At the GFN1-xTB (tight binding) level, a sheet of W2Se3S shows a hole eff. mass (directional harmonic avg.) of 0.774 m_e. At the PBEsol level, T1-phase sodium niobate (biaxially strained by -4.5% in the (001) plane) (remark: doubtful) shows a hole eff. mass (directional harmonic avg.) of 2.159 m_e. At the PBEsol level, cadmium carbonate (Pnma) (remark: doubtful) shows a hole eff. mass (directional harmonic avg.) of 2.163 m_e. At the r²SCAN level, S4 Sn3 Zn1 (P3m1) shows a hole eff. mass (directional harmonic avg.) of 0.481 m_e. According to PBE, In1 Lu2 N3 (Immm) (remark: doubtful) has a hole eff. mass (directional harmonic avg.) of 0.587 m_e. At the GLLB-SC level, Hf1 O8 Sn3 (Pmmm) ([100]–[001] shear strain: +2.25%) shows a hole eff. mass (directional harmonic avg.) of 1.920 m_e. In experiments on unstrained B (β-rhombohedral, R-3m), the hole mass is 1.8 m_e. According to LDA, alpha-boron (R-3m) (biaxially strained by -2.4% in the (10-10) plane, cell otherwise fixed) has a hole eff. mass (directional harmonic avg.) of 0.273 m_e. According to PBE+D3(BJ), W3MoSe8 (P-6m2) (at 4 GPa) has a hole eff. mass (directional harmonic avg.) of 0.760 m_e. According to PBE+D3(BJ), Cd2PbSe3 (I-4m2) (remark: doubtful) has a hole eff. mass (directional harmonic avg.) of 0.398 m_e. According to PBE, Al2 Ga2 In1 N5 (Cm) (remark: doubtful) has a hole eff. mass (directional harmonic avg.) of 1.081 m_e. At the r²SCAN level, 1T-hafnium disulfide shows a hole eff. mass (directional harmonic avg.) of 0.660 m_e. According to r²SCAN, NaHSO4 (P21/c) (remark: doubtful) has a hole eff. mass (directional harmonic avg.) of 8.252 m_e. At the RPBE level, orthorhombic strontium hydride shows a hole eff. mass (directional harmonic avg.) of 3.810 m_e. At the TPSS level, Al2 Ga3 N5 (I-4m2) shows a hole eff. mass (directional harmonic avg.) of 0.481 m_e. According to r²SCAN, Bi3SbS3Te3 (R3m) (remark: doubtful: the k-points may have missed a band edge, or a crossing of bands) has a hole eff. mass (directional harmonic avg.) of 0.458 m_e. According to AM05, scandium tantalate (P2_1/c) has a hole eff. mass (directional harmonic avg.) of 2.710 m_e. According to r²SCAN, Al2 Ga1 N4 Sc1 (Pm) (biaxially strained by +3% in the (010) plane) (remark: doubtful) has a hole eff. mass (directional harmonic avg.) of 1.312 m_e. According to vdW-DF-cx, rhombohedral perovskite rubidium germanium iodide (biaxially strained by +3% in the (10-10) plane) (remark: doubtful: the k-mesh, or the interpolation on it, may be too coarse) has a hole eff. mass (directional harmonic avg.) of 0.113 m_e and a strain energy per atom of 5.860 meV per atom. According to PBE, InGaAl2O6 (R3) (+0.8% biaxial strain in the (0001) plane) (remark: doubtful) has a hole eff. mass (directional harmonic avg.) of 1.792 m_e. According to PBE, CaSrZr2O6 (Cmmm) has a hole eff. mass (directional harmonic avg.) of 1.293 m_e and a total-energy difference E − E_Amm2 of -33.57 meV per atom. At the PBE level, Mg1 O3 Zn2 (P3m1) (at 8 GPa) shows a hole eff. mass (directional harmonic avg.) of 0.662 m_e. According to PBE, Ga4 S3 Se1 (Pm) has a hole eff. mass (directional harmonic avg.) of 0.586 m_e. At the rVV10 level, CdSn5O6 (Cm) shows a hole eff. mass (directional harmonic avg.) of 1.102 m_e. According to PBE, Li1 Rb1 Se1 (F-43m) (remark: doubtful) has a hole eff. mass (directional harmonic avg.) of 2.529 m_e.